Simulation summary

We ran PW91 on Pb3S2Se (space group P-3m1) (remark: doubtful: the gap is so narrow that the bands may be inverted) and found that its orientationally averaged effective hole mass (harmonic average) is 0.104 m₀.

We ran rVV10 on triclinic MoTe4Br (space group P-1, triclinic) (remark: doubtful) and found that its orientationally averaged effective hole mass (harmonic average) is 0.818 m₀.

When rhombohedral CdK4AsP (space group R3m, rhombohedral) is calculated with r²SCAN, the orientationally averaged effective hole mass (harmonic average) is 2.164 m₀, the shear modulus (VRH average) is 8.24 GPa, the VRH Young's modulus is 21.25 GPa, the alloy formation enthalpy from the R-3m parent compounds K4CdP2 and K4CdAs2 is 0.872 meV/atom, the VRH Poisson's ratio is 0.290 and the longitudinal sound speed in the polycrystalline material is 3.418 km s⁻¹.

When monoclinic GaInS3 (space group Cm, monoclinic) is calculated with PBE+D3, the orientationally averaged effective hole mass (harmonic average) is 1.237 m₀.

When rhombohedral Al2LuYO6 (space group R32, rhombohedral) is calculated with r²SCAN, the orientationally averaged effective hole mass (harmonic average) is 0.931 m₀.

We ran r²SCAN on monoclinic ordered AlAs0.2Sb0.8 (space group Cm, monoclinic) and found that its orientationally averaged effective hole mass (harmonic average) is 0.222 m₀.

We ran optB86b-vdW on a freestanding sheet of monoclinic ordered W0.5Mo0.5S1.5Se0.5 (space group Pm, monoclinic) (2 layers) and found that its orientationally averaged effective hole mass (harmonic average) is 1.131 m₀.

When tetragonal SnCsI2Cl (space group P4/mmm, tetragonal) is calculated with r²SCAN, the orientationally averaged effective hole mass (harmonic average) is 0.054 m₀.

When a freestanding sheet of monoclinic ordered MoS1.5Te0.5 (space group Cm, monoclinic) (2 layers) is calculated with LDA, the orientationally averaged effective hole mass (harmonic average) is 1.873 m₀.

When rhombohedral ordered Cs2Na0.5Li0.5GaCl6 (space group R3m, rhombohedral) is calculated with PBE+D3(BJ), the orientationally averaged effective hole mass (harmonic average) is 1.838 m₀.

We ran rVV10 on a freestanding sheet of orthorhombic ordered W0.5Mo0.5O3 (space group Pmn2_1, orthorhombic) (1 layer) and found that its orientationally averaged effective hole mass (harmonic average) is 1.220 m₀.

When rhombohedral ordered Al0.5Ga0.5InO3 (space group R3, rhombohedral) is calculated with PBE, the orientationally averaged effective hole mass (harmonic average) is 1.800 m₀, the shear modulus (VRH average) is 79.89 GPa, the VRH Young's modulus is 205.6 GPa, the maximum zone-centre phonon frequency ω_max of the modelled cell is 629.5 cm⁻¹, the alloy formation enthalpy from the R3c parent compounds AlInO3 and GaInO3 is 4.334 meV/atom and the VRH Poisson's ratio is 0.287.

We ran LDA on a freestanding sheet of 1T-SnSSe (5 layers) (remark: doubtful: the gap is so narrow that the bands may be inverted) and found that its orientationally averaged effective hole mass (harmonic average) is 0.390 m₀.

We ran PBE on Hf3ZrO8 (space group P1) and found that its orientationally averaged effective hole mass (harmonic average) is 1.880 m₀ and its alloy formation enthalpy from the Pca21 parent compounds HfO2 and ZrO2 is 0.371 meV/atom.

When monoclinic NaSbTeSe (space group P2/m, monoclinic) is calculated with r²SCAN (remark: doubtful), the orientationally averaged effective hole mass (harmonic average) is 0.579 m₀.

We ran revTPSS on a freestanding sheet of GaAl2In3Se6 and found that its orientationally averaged effective hole mass (harmonic average) is 2.909 m₀.